Simulation summary

| compound | space group | method | remark | result |
|---|---|---|---|---|
| Tb6ThSe8 | C2/m | DFT (r2SCAN) | - | density 8.02 g/cm³; energy above competing phases 45 meV/atom; states at Fermi level 0.44 per eV per atom |
| La7YGa8O24 (10-10) | R32 | DFT (r2SCAN) | - | surface energy 1.42 J/m² |
| Ba2NiIrO6 | P3m1 | r2SCAN+U | the crystal is unstable | energy to give off O2 3.59 eV per molecule |
| RbZr4TaO2N4 | P-6m2 | DFT (r2SCAN) | - | bulk modulus 199 GPa |